First-principles data

With r2SCAN, we obtain for a (101)-oriented CaCu$_2$Ge$_2$ surface (I4/mmm, no. 139) (terminated by half a layer of Ca over Cu) a work function of 3.3 eV.
Calculations on the (001) surface of chekhovichite (Bi$_2$Te$_2$O$_5$(TeO$_3$)$_2$) (terminated by O over half a layer of Te$_4$O$_2$ and O) with r2SCAN yield a tensile surface stress averaged over directions of 0.3 N/m.
With r2SCAN, we obtain for the (001) surface of CaPdAgGe2 (I-4m2) (ending in half a plane of Ge over PdAg) a work function of 4.4 eV.
With HSE06, we obtain for diffusion of interstitial tungsten in rhombohedral LaAlO$_3$ (doubly positive, unpaired electrons: 2) (remark: If the spin changes on the way, to 0 unpaired electrons, the barrier in r2SCAN could be as low as 1.05 eV, or lower if opposite spins part; If the spin changes on the way, to 0 unpaired electrons, the barrier in HSE06 could be as low as 1.02 eV, or lower if opposite spins part) a migration barrier (along [1 2 -1]) of 1.48 eV.
Calculations on the (001) surface of Ba3Ti2O7 (I4/mmm) (ending in BaO over TiO2, from the bulk band edges) with HSE06 yield an ionization energy of 4.0 eV.
With HSE06, we obtain for sulfur incorporated on the chlorine sublattice in ScOCl (Pmmn, no. 59) a transition level above valence band (+3/+1) of 0.87 eV, a transition level below conduction band (+3/+1) of 5.13 eV, a transition level above valence band (+1/0) of 2.08 eV, a transition level below conduction band (+1/0) of 3.92 eV, a transition level above valence band (0/-1) of 2.83 eV and a transition level below conduction band (0/-1) of 3.17 eV.
Calculations on a (111)-oriented Hf$_3$NbO surface (Pm$\bar{3}$m, no. 221) (terminated by half a layer of O over Hf$_3$Nb) with r2SCAN yield a tensile surface stress averaged over directions of 2.0 N/m.
With r2SCAN with HSE06 band edges, we obtain for a tin monovacancy in chalcopyrite ZnSnN$_2$ (remark: further charges may be stable) a transition level above valence band (+2/+1) of 1.13 eV and a transition level below conduction band (+2/+1) of 0.04 eV.
Calculations on palladium dissolved at low concentration in FeNi$_3$ (I4/mmm, no. 139) with r2SCAN (remark: it replaces Ni; with a chemical potential of -0.05 eV for the replaced atom) yield a heat of solution from its element of 0.20 eV.
With HSE06, we obtain for the complex formed by carbon on a lattice site and arsenic on a lattice site in Ge a net spin moment (charge +1) of 0 μB, a net spin moment (charge 0) of 1 μB and a net spin moment (charge -1) of 0 μB.
With r2SCAN, we obtain for diffusion of the $\mathrm{Mg_{Ru}}$-$\mathrm{V_{Ru}}$ complex in Ru a migration barrier (in all three dimensions) of 2.31 eV, a top of the highest hop in which the guest moves of 0.73 eV, an activation energy of diffusion of 4.88 eV, a vacancy formation energy of 2.89 eV and a solute-vacancy binding energy (positive if they attract) of 0.32 eV.
With HSE06, we obtain for the complex formed by a gallium monovacancy and beryllium incorporated on the gallium sublattice in GaN (remark: Be_Ga–v_Ga(-4) may not be converged; Be_Ga–v_Ga can rearrange into a lower defect) a net spin moment (charge -4) of 0 μB.